Relaxed structures from a DFT study of interstitial H near the interface of amorphous ZrO2 on amorphous Al2O3

They can include metastable forms and reference structures, such as a clean host or a free molecule. Learned potentials proposed many of the starting structures, and made any amorphous part.

A periodic cell (Al52HO158Zr40, net moment 1 μB), relaxed in r2SCAN:
251
Lattice="11 0 0 0 11 0 0 0 23.5601" pbc="T T T"
O 0.735 4.539 0.139
Zr 0.004 6.561 0.247
Zr 1.194 9.514 0.276
Zr 4.646 2.273 0.43
O 2.398 0.172 0.512
O 9.629 3.089 0.55
O 3.91 5.383 0.482
O 6.897 7.144 0.581
Zr 8.127 1.795 0.801
O 8.754 10.865 0.925
Zr 7.802 8.928 1.043
O 9.714 8.034 1.087
Zr 4.509 10.033 1.083
O 1.309 7.705 1.457
O 4.306 7.757 1.478
O 0.897 1.934 1.634
O 7.464 4.93 1.599
Zr 5.429 5.788 1.927
O 4.361 1.075 1.996
O 5.04 3.646 2.031
O 6.301 9.996 1.972
O 10.193 5.676 2.114
Zr 0.035 3.771 2.193
O 0.569 10.02 2.221
O 7.041 1.555 2.582
O 3.185 9.822 2.714
Zr 2.078 0.611 2.764
Zr 10.602 8.303 2.918
O 1.692 4.326 3.04
O 8.456 9.087 3.11
Zr 2.961 7.888 3.293
Zr 8.392 5.346 3.364
O 3.96 6.108 3.405
O 6.707 6.7 3.383
Zr 5.244 2.338 3.576
O 9.576 3.607 3.673
Zr 7.35 10.765 3.691
O 1.15 7.149 3.933
O 3.338 1.575 4.128
O 9.104 0.762 4.2
O 6.998 3.909 4.215
O 9.412 7.025 4.314
O 1.011 0.755 4.483
O 5.98 9.483 4.528
Zr 2.771 4.857 4.61
O 4.49 3.826 4.743
Zr 7.479 7.918 4.899
O 10.89 9.081 4.886
Zr 8.392 2.523 5.044
O 6.534 1.376 5.13
O 3.396 8.312 5.212
Zr 10.405 10.888 5.545
O 1.783 3.345 5.632
O 7.571 5.982 5.722
O 8.391 9.726 5.653
Zr 0.11 7.164 5.766
Zr 2.386 1.386 6
Zr 5.908 4.709 6.012
O 1.697 5.864 6.078
Zr 4.77 9.386 6.217
O 4.202 0.371 6.307
O 10.069 2 6.317
O 10.228 5.4 6.423
O 4.217 5.848 6.476
O 7.759 3.504 6.726
O 6.487 8.248 6.682
O 1.34 10.854 6.799
O 4.92 3.205 7.207
Zr 0.718 4.124 7.201
O 1.044 8.032 7.378
Zr 5.779 1.348 7.498
Zr 8.491 5.339 7.603
Zr 2.897 6.859 7.642
O 9.949 10.431 7.575
O 7.797 0.777 7.669
Zr 7.86 9.548 7.654
O 1.6 2.347 7.924
O 8.97 7.548 7.869
O 6.436 5.286 8.008
O 3.716 8.71 8.005
O 5.844 10.285 7.988
Zr 9.534 1.613 8.283
O 10.009 3.762 8.438
Zr 0.752 9.823 8.437
O 1.576 5.428 8.507
O 3.978 0.976 8.883
Zr 5.094 4.194 9.037
O 6.172 2.387 9.271
O 4.097 6.051 9.427
O 0.014 0.744 9.526
O 8.6 5.598 9.631
O 8.46 9.506 9.642
Zr 4.305 10.033 9.57
Zr 2.238 1.758 9.786
O 3.217 3.635 9.784
O 2.183 10.409 9.84
Zr 9.418 7.515 9.962
O 0.069 8.705 10.049
O 8.94 2.191 10.147
O 5.809 8.497 10.18
O 2.282 7.404 10.298
Zr 2.128 5.34 10.483
Zr 9.61 4.08 10.647
O 0.815 3.731 10.66
O 5.776 10.965 10.748
O 5.6 4.062 11.089
O 10.638 6.093 11.12
Zr 4.496 7.261 11.083
Zr 5.615 1.908 11.167
Zr 7.263 9.677 11.247
Zr 10.172 0.849 11.472
O 3.688 1.617 11.463
O 3.682 9.103 11.476
O 8.401 7.881 11.634
Zr 1.562 8.949 11.573
O 1.276 1.437 11.777
O 8.185 0.406 11.987
O 8.247 4.478 12.195
O 3.242 5.911 12.204
O 6.157 6.563 12.248
O 10.176 2.73 12.297
Al 6.517 4.832 12.321
O 10.934 10.101 12.314
Al 0.882 3.182 12.382
Al 2.725 1.224 12.925
Al 10.771 6.299 12.89
O 6.462 2.149 12.993
O 1.14 7.467 13.045
Al 7.529 7.372 13.147
O 0.674 4.795 13.234
O 6.948 9.126 13.219
O 2.111 10.463 13.423
Al 8.111 1.364 13.564
O 2.231 2.917 13.551
O 9.098 6.357 13.724
O 4.253 0.636 13.812
Al 2.735 6.593 13.804
O 9.809 0.739 13.89
O 6.608 4.607 14.088
O 3.564 8.184 14.145
Al 0.312 10.67 14.073
Al 8.403 4.567 14.161
Al 5.612 1.527 14.425
Al 3.589 10.014 14.437
O 8.655 2.838 14.496
O 4.37 5.831 14.659
O 7.018 0.482 14.767
Al 1.526 4.101 14.846
O 6.759 7.313 14.917
Al 6.848 9.709 14.883
O 0.874 1.207 15.056
Al 10.24 2.131 15.093
Al 4.902 7.503 15.172
Al 5.372 4.578 15.33
O 1.941 5.844 15.267
O 10.82 9.656 15.441
O 10.844 3.838 15.515
O 5.173 9.5 15.475
O 5.208 2.76 15.638
O 8.23 9.178 15.85
O 8.435 5.211 15.974
O 3.094 10.84 15.964
Al 8.214 7.297 16.053
Al 2.176 1.357 16.223
O 2.388 3.204 16.175
O 9.979 7.081 16.409
O 9.697 1.232 16.517
Al 10.253 5.19 16.632
Al 9.329 10.432 16.568
Al 0.033 8.465 16.732
O 4.268 7.315 16.828
Al 2.276 6.27 17.002
O 5.83 4.879 17.066
Al 4.305 10.292 17.203
Al 5.518 2.361 17.405
O 1.608 7.929 17.363
Al 7.616 4.679 17.5
O 7.256 2.853 17.579
O 0.716 5.523 17.583
O 7.335 7.123 17.619
O 5.348 0.665 17.651
Al 8.57 1.696 17.748
O 8.004 0.04 17.762
O 2.444 1.551 17.937
Al 5.592 7.588 17.949
O 10.325 9.704 17.872
Al 2.496 3.397 17.969
O 9.571 4.361 18.115
O 3.165 5.169 18.096
O 5.458 9.292 18.188
O 2.921 10.078 18.407
O 4.373 3.142 18.591
Al 4.871 4.965 18.634
Al 6.756 10.347 18.756
Al 2.073 8.668 18.899
O 1.137 3.555 19.164
O 7.603 5.144 19.238
O 9.219 2.013 19.327
Al 0.119 5.064 19.258
O 5.293 6.581 19.32
Al 2.622 0.519 19.44
Al 8.023 6.982 19.362
O 7.644 8.922 19.502
Al 10.615 10.368 19.52
O 9.744 6.883 19.647
Al 8.78 3.818 19.75
O 0.81 0.623 19.765
O 0.652 8.986 19.904
O 3.008 7.908 20.164
O 6.655 0.394 20.271
O 1.068 6.223 20.293
Al 0.925 2.303 20.398
O 5.269 4.455 20.43
O 2.698 1.994 20.489
Al 3.897 3.248 20.59
Al 8.264 1.233 20.672
Al 10.968 7.564 20.678
O 3.775 10.636 20.734
O 9.396 10.73 20.715
O 7.676 2.976 20.848
O 10.188 4.226 20.755
Al 5.793 6.097 21.081
Al 2.662 6.319 21.052
O 7.29 7.049 21.058
Al 7.38 8.782 21.204
Al 3.925 8.899 21.323
Al 5.228 0.434 21.41
O 2.927 4.552 21.379
O 5.001 2.268 21.596
O 5.703 9.314 21.668
Al 6.358 3.473 21.795
O 4.401 6.971 21.868
O 0.44 2.444 22.112
O 8.44 1.183 22.425
O 0.079 8.084 22.388
O 6.496 5.092 22.458
Al 10.339 3.871 22.577
O 8.307 9.259 22.573
Al 9.382 10.701 22.614
H 5.764 9.218 22.724
O 2.055 6.434 22.79
O 9.397 5.503 22.956
O 3.181 8.908 23.009
O 0.107 10.978 23.012
O 5.142 0.361 23.186
Al 2.507 4.582 23.163
Al 1.284 1.537 23.462
O 2.774 2.808 23.454
O 6.573 2.752 23.476
Al 7.738 5.697 23.544
Al 3.586 7.113 23.512

A periodic cell (Al52HO158Zr40, charge -1), relaxed in r2SCAN:
251
Lattice="11 0 0 0 11 0 0 0 23.5601" pbc="T T T"
O 0.68 4.514 0.14
Zr 10.986 6.574 0.127
Al 3.259 7.118 0.112
H 7.299 10.928 0.115
Zr 4.64 2.203 0.433
Zr 1.147 9.448 0.379
O 9.578 3.102 0.529
O 2.326 0.134 0.644
O 3.683 5.384 0.582
Zr 8.185 1.607 0.801
Zr 8.068 9.293 0.93
O 10.134 8.382 0.978
Zr 4.521 9.945 1.116
O 1.693 7.525 1.273
O 7.358 5.359 1.442
O 4.393 7.732 1.433
O 8.934 0.006 1.72
O 0.852 1.932 1.665
Zr 5.245 5.717 1.942
O 6.32 9.843 1.893
O 4.364 1.045 2.029
O 5.014 3.643 2.024
Zr 10.989 3.792 2.121
O 10.165 5.907 2.061
O 0.808 9.775 2.413
O 6.982 1.545 2.605
Zr 2.1 0.587 2.79
O 3.351 9.841 2.769
Zr 10.489 8.16 2.993
O 1.6 4.318 3.063
O 8.454 8.905 3.083
Zr 8.288 5.403 3.245
Zr 2.874 7.926 3.273
O 3.835 6.14 3.406
O 6.555 6.663 3.453
Zr 5.232 2.321 3.604
O 9.504 3.685 3.563
Zr 7.464 10.767 3.606
O 1.092 7.11 3.943
O 3.313 1.601 4.14
O 6.982 3.967 4.167
O 9.099 0.817 4.289
O 9.335 6.937 4.367
O 1.007 0.736 4.503
O 5.999 9.56 4.497
Zr 2.697 4.867 4.612
O 4.457 3.874 4.715
Zr 7.4 7.911 4.879
O 10.816 9.037 4.917
Zr 8.377 2.593 5.034
O 6.523 1.467 5.156
O 3.345 8.362 5.187
O 8.373 9.733 5.617
Zr 10.407 10.88 5.555
O 1.76 3.346 5.652
O 7.473 6.027 5.809
Zr 0.062 7.148 5.832
Zr 2.371 1.396 6.025
Zr 5.851 4.739 6.023
O 1.662 5.867 6.11
Zr 4.744 9.421 6.164
O 4.193 0.399 6.278
O 10.079 2.061 6.335
O 10.19 5.38 6.445
O 4.191 5.889 6.48
O 7.724 3.531 6.714
O 6.443 8.293 6.666
O 1.333 10.851 6.81
O 4.876 3.212 7.216
Zr 0.683 4.115 7.219
O 1.02 8.034 7.406
Zr 5.775 1.368 7.487
Zr 8.434 5.364 7.609
Zr 7.839 9.575 7.617
O 9.935 10.441 7.566
O 7.795 0.791 7.657
Zr 2.878 6.87 7.677
O 8.974 7.561 7.837
O 1.568 2.349 7.941
O 3.704 8.728 7.986
O 5.825 10.316 7.968
O 6.393 5.259 8.058
Zr 9.529 1.622 8.279
O 9.977 3.77 8.456
O 1.552 5.423 8.526
Zr 0.732 9.84 8.455
O 3.912 0.967 8.833
Zr 5.07 4.141 9.075
O 6.13 2.347 9.302
O 4.08 6.032 9.434
O 10.989 0.737 9.53
O 8.587 5.628 9.633
O 8.438 9.51 9.616
Zr 4.288 10.05 9.551
Zr 2.236 1.764 9.794
O 3.186 3.638 9.827
Zr 9.409 7.531 9.944
O 2.165 10.405 9.857
O 0.061 8.707 10.047
O 8.93 2.196 10.144
O 5.803 8.508 10.153
O 2.283 7.419 10.271
Zr 2.102 5.359 10.499
O 0.796 3.74 10.645
Zr 9.617 4.093 10.624
O 5.753 10.964 10.727
O 5.598 4.026 11.125
O 10.656 6.103 11.094
Zr 4.491 7.269 11.06
Zr 7.244 9.683 11.224
Zr 5.672 1.886 11.286
Zr 10.129 0.883 11.479
O 3.725 1.591 11.469
O 3.68 9.102 11.473
O 8.414 7.896 11.624
Zr 1.554 8.969 11.567
O 1.278 1.456 11.761
O 8.112 0.462 11.969
O 8.249 4.465 12.155
O 3.256 5.936 12.21
O 6.17 6.592 12.204
O 10.174 2.756 12.289
Al 6.536 4.868 12.286
O 10.903 10.119 12.275
Al 0.88 3.189 12.365
Al 2.739 1.24 12.921
Al 10.788 6.304 12.867
O 1.145 7.477 13.035
Al 7.542 7.377 13.141
O 6.376 2.095 13.15
O 0.691 4.804 13.206
O 6.959 9.128 13.195
O 2.084 10.471 13.351
O 2.216 2.912 13.542
Al 8.043 1.371 13.593
O 9.121 6.343 13.683
O 9.791 0.761 13.849
Al 2.759 6.608 13.814
O 4.186 0.651 13.912
O 6.662 4.731 14.044
Al 0.298 10.686 14.025
Al 8.432 4.583 14.122
O 3.529 8.207 14.173
Al 3.513 10.007 14.412
O 8.641 2.854 14.488
Al 5.55 1.425 14.723
O 4.388 5.947 14.693
O 7.077 0.432 14.806
Al 1.534 4.063 14.84
O 6.787 7.358 14.931
Al 6.878 9.674 14.87
O 0.845 1.188 15.067
Al 10.216 2.126 15.084
Al 4.912 7.597 15.222
Al 5.443 4.721 15.289
O 1.96 5.804 15.251
O 10.819 9.623 15.339
O 5.185 9.507 15.428
O 5.18 2.993 15.511
O 10.833 3.833 15.48
O 8.259 9.161 15.839
O 8.44 5.24 15.968
O 2.934 10.655 15.958
Al 8.23 7.306 16.102
Al 2.183 1.27 16.223
O 2.36 3.14 16.178
O 10.02 7.075 16.367
O 9.62 1.211 16.494
Al 9.327 10.414 16.521
Al 10.245 5.183 16.602
Al 0.101 8.454 16.627
O 5.195 0.856 16.75
O 4.411 7.482 16.913
Al 2.22 6.204 16.991
O 5.892 4.94 17.056
Al 4.39 10.288 17.066
Al 5.464 2.498 17.221
O 1.664 7.899 17.305
O 7.218 2.821 17.483
Al 7.661 4.623 17.48
O 0.707 5.474 17.55
Al 8.479 1.631 17.739
O 7.413 7.24 17.708
O 10.401 9.698 17.751
O 2.517 1.487 17.932
O 8.035 10.942 17.859
Al 2.555 3.34 17.957
O 3.213 5.169 18.038
O 9.571 4.35 18.083
Al 5.696 7.75 18.056
O 5.659 9.514 18.201
O 3.088 10.05 18.388
O 4.417 3.134 18.532
Al 4.924 5.024 18.608
Al 2.218 8.632 18.836
O 1.181 3.518 19.136
Al 7.07 10.139 19.075
Al 0.143 5.022 19.228
O 7.602 5.102 19.205
O 9.09 2.099 19.29
Al 10.764 10.368 19.332
O 5.359 6.639 19.366
Al 2.726 0.466 19.458
Al 8.026 6.915 19.484
O 9.77 6.8 19.642
O 0.904 0.612 19.755
Al 8.791 3.852 19.765
O 0.728 8.963 19.764
O 7.638 8.705 19.893
O 1.155 6.21 20.145
O 3.072 7.9 20.169
O 6.731 0.426 20.326
Al 1.04 2.295 20.405
O 5.297 4.448 20.374
O 9.456 10.793 20.38
O 2.792 1.978 20.459
Al 3.995 3.212 20.596
Al 0.048 7.54 20.555
Al 8.284 1.324 20.696
O 10.237 4.223 20.731
O 3.78 10.597 20.762
O 7.794 3.074 21.042
Al 2.695 6.293 21.021
Al 5.674 6.038 21.149
O 7.329 6.749 21.228
O 2.974 4.5 21.364
Al 3.99 8.841 21.413
Al 5.301 0.218 21.483
O 5.077 2.232 21.629
Al 7.283 8.486 21.714
O 5.698 9.323 21.739
Al 6.397 3.426 21.948
O 4.316 6.929 21.947
O 0.485 2.438 22.1
Al 9.701 10.676 22.11
O 0.117 8.056 22.251
O 8.798 1.149 22.384
O 8.631 9.369 22.463
Al 10.291 3.829 22.556
O 6.25 5.047 22.623
O 1.935 6.328 22.659
O 9.375 5.532 22.903
O 0.204 10.95 22.944
Al 2.448 4.525 23.122
O 3.106 8.9 23.054
O 4.944 0.309 23.227
Al 7.658 5.95 23.272
Al 1.29 1.513 23.49
O 2.758 2.76 23.461
O 6.598 2.629 23.554
O 7.199 7.646 23.555

A periodic cell (Al52HO158Zr40, charge +1), relaxed in HSE06:
251
Lattice="11 0 0 0 11 0 0 0 23.5601" pbc="T T T"
O 0.753 4.523 0.155
Zr 0.039 6.533 0.271
O 6.937 7.248 0.33
Zr 1.201 9.503 0.27
Zr 4.656 2.223 0.405
O 2.387 0.162 0.512
O 9.611 3.099 0.54
O 3.917 5.365 0.513
Zr 8.122 1.81 0.751
O 8.817 10.888 0.93
Zr 8.014 9.056 1.041
O 9.724 7.971 1.132
Zr 4.465 10.029 1.085
O 1.31 7.706 1.466
O 4.356 7.729 1.474
O 0.902 1.935 1.629
O 7.432 5.057 1.56
O 6.311 9.873 1.792
O 4.335 1.022 1.993
O 5.019 3.601 2.039
Zr 5.349 5.671 2.008
O 10.204 5.642 2.099
Zr 0.041 3.768 2.209
O 0.565 10.016 2.202
O 6.984 1.499 2.483
O 3.173 9.803 2.658
Zr 2.048 0.606 2.752
Zr 10.652 8.309 2.951
O 1.66 4.324 3.106
O 8.503 9.15 3.095
O 6.72 6.745 3.312
Zr 2.987 7.876 3.302
Zr 8.39 5.377 3.353
O 3.939 6.074 3.432
Zr 5.212 2.289 3.585
O 9.555 3.622 3.653
Zr 7.355 10.801 3.659
O 1.173 7.199 3.95
O 3.311 1.554 4.119
O 9.083 0.783 4.17
O 6.998 3.94 4.166
O 9.412 7.033 4.281
O 0.992 0.739 4.467
O 5.995 9.532 4.476
O 4.502 3.796 4.743
Zr 2.772 4.813 4.668
Zr 7.48 7.949 4.848
O 10.872 9.077 4.896
O 6.55 1.39 5.03
Zr 8.388 2.547 5.021
O 3.456 8.35 5.153
Zr 10.368 10.896 5.536
O 8.385 9.752 5.627
O 1.784 3.33 5.673
O 7.552 6.015 5.67
Zr 0.128 7.176 5.792
Zr 2.355 1.359 5.994
Zr 5.923 4.699 6.007
O 1.708 5.875 6.079
Zr 4.793 9.411 6.209
O 4.188 0.386 6.32
O 10.018 1.957 6.301
O 10.257 5.42 6.436
O 4.205 5.816 6.473
O 6.499 8.282 6.619
O 7.785 3.564 6.664
O 1.29 10.856 6.781
O 4.983 3.208 7.218
Zr 0.727 4.125 7.243
O 1.068 8.041 7.372
Zr 5.737 1.336 7.594
Zr 8.499 5.381 7.565
Zr 7.861 9.561 7.632
O 9.917 10.437 7.561
O 7.761 0.794 7.688
Zr 2.912 6.851 7.652
O 8.97 7.553 7.841
O 1.602 2.326 7.932
O 6.45 5.294 7.978
O 3.748 8.692 7.966
O 5.84 10.262 7.977
Zr 9.522 1.604 8.285
O 10.025 3.742 8.412
Zr 0.72 9.841 8.442
O 1.606 5.422 8.504
O 4.008 0.963 8.913
Zr 5.132 4.21 9.044
O 6.17 2.398 9.302
O 4.122 6.044 9.443
O 10.986 0.713 9.516
O 8.625 5.597 9.58
O 8.419 9.47 9.614
Zr 4.305 10.004 9.573
Zr 2.255 1.761 9.793
O 3.253 3.62 9.751
O 2.183 10.406 9.79
Zr 9.401 7.511 9.954
O 0.064 8.689 10.026
O 8.967 2.201 10.133
O 5.778 8.506 10.195
O 2.293 7.379 10.284
Zr 2.184 5.323 10.471
Zr 9.616 4.094 10.64
O 0.848 3.758 10.655
O 5.768 10.966 10.743
O 5.6 4.057 11.091
O 10.592 6.095 11.12
Zr 4.487 7.265 11.104
Zr 5.587 1.906 11.181
Zr 7.259 9.681 11.241
Zr 10.178 0.867 11.474
O 3.67 1.625 11.469
O 3.648 9.097 11.451
O 8.386 7.884 11.613
Zr 1.544 8.93 11.561
O 1.275 1.45 11.749
O 8.198 0.396 11.964
O 8.248 4.483 12.162
O 3.244 5.908 12.2
O 6.153 6.565 12.237
O 10.185 2.752 12.261
Al 6.525 4.835 12.313
O 10.952 10.112 12.29
Al 0.885 3.199 12.374
Al 2.709 1.227 12.935
Al 10.765 6.293 12.881
O 6.454 2.134 12.98
O 1.136 7.466 13.016
Al 7.53 7.371 13.138
O 0.673 4.801 13.237
O 6.957 9.125 13.201
O 2.109 10.47 13.421
Al 8.11 1.359 13.548
O 2.209 2.913 13.552
O 9.093 6.352 13.711
O 4.24 0.65 13.82
O 9.827 0.76 13.849
Al 2.739 6.584 13.807
O 6.616 4.614 14.075
O 3.559 8.182 14.133
Al 0.314 10.674 14.066
Al 8.407 4.575 14.16
Al 5.614 1.523 14.428
Al 3.584 10.019 14.441
O 8.66 2.841 14.463
O 7.021 0.472 14.744
O 4.378 5.837 14.654
Al 1.513 4.096 14.854
O 6.763 7.333 14.915
Al 6.848 9.696 14.871
O 0.866 1.202 15.062
Al 10.237 2.137 15.081
Al 4.897 7.513 15.169
Al 5.388 4.589 15.327
O 1.942 5.84 15.267
O 5.168 9.499 15.45
O 10.812 9.661 15.432
O 10.829 3.846 15.518
O 5.227 2.77 15.631
O 8.224 9.184 15.856
O 8.43 5.224 15.978
O 3.091 10.832 15.972
Al 8.213 7.308 16.061
Al 2.169 1.347 16.23
O 2.372 3.19 16.177
O 9.979 7.096 16.405
O 9.672 1.239 16.492
Al 10.24 5.206 16.635
Al 9.326 10.439 16.565
Al 0.042 8.476 16.729
O 4.275 7.318 16.823
Al 2.258 6.269 17.003
O 5.828 4.895 17.066
Al 4.308 10.297 17.209
Al 5.527 2.366 17.398
O 1.611 7.932 17.388
Al 7.611 4.732 17.53
O 5.361 0.667 17.634
O 7.255 2.886 17.591
O 0.699 5.539 17.587
O 7.345 7.109 17.638
Al 8.559 1.714 17.734
O 8.015 0.052 17.765
O 2.443 1.539 17.942
Al 5.595 7.579 17.944
O 10.338 9.716 17.86
Al 2.494 3.381 17.968
O 9.55 4.41 18.132
O 3.147 5.158 18.08
O 5.479 9.289 18.162
O 2.942 10.07 18.429
O 4.369 3.139 18.574
Al 4.844 4.951 18.608
Al 6.765 10.35 18.744
Al 2.094 8.663 18.931
O 1.129 3.562 19.152
O 9.207 2.046 19.31
Al 0.121 5.074 19.261
O 7.595 5.177 19.289
O 5.257 6.562 19.307
Al 8.031 7.033 19.402
Al 2.626 0.516 19.459
O 7.656 8.939 19.514
Al 10.634 10.374 19.494
O 9.742 6.895 19.705
O 0.813 0.631 19.762
Al 8.778 3.839 19.754
O 0.654 8.99 19.915
O 3.015 7.915 20.227
O 6.667 0.403 20.255
O 1.075 6.224 20.312
Al 0.92 2.311 20.384
O 5.27 4.423 20.42
O 2.687 2.011 20.482
Al 8.253 1.253 20.642
Al 3.907 3.223 20.601
Al 10.982 7.571 20.704
O 9.418 10.776 20.677
O 10.202 4.215 20.758
O 3.715 10.652 20.779
O 7.699 2.987 20.872
Al 5.798 6.076 21.02
Al 2.671 6.317 21.067
O 7.236 7.112 21.08
Al 7.278 8.867 21.213
Al 5.258 0.297 21.435
O 2.953 4.552 21.395
Al 3.982 8.914 21.357
O 5.005 2.228 21.621
O 5.667 9.394 21.661
Al 6.343 3.458 21.773
O 4.446 6.959 21.912
O 0.451 2.44 22.115
O 8.417 1.16 22.415
O 6.516 5.09 22.417
O 0.109 8.075 22.429
O 8.329 9.298 22.549
Al 9.428 10.721 22.51
Al 10.36 3.864 22.57
O 2.071 6.415 22.814
O 9.435 5.506 22.947
O 0.125 10.962 22.994
H 6.374 7.471 23.14
O 3.207 8.901 23.073
O 5.132 0.342 23.235
Al 2.523 4.559 23.163
Al 1.296 1.534 23.454
O 2.797 2.791 23.463
O 6.567 2.776 23.48
Al 7.773 5.649 23.481
Al 3.59 7.092 23.529
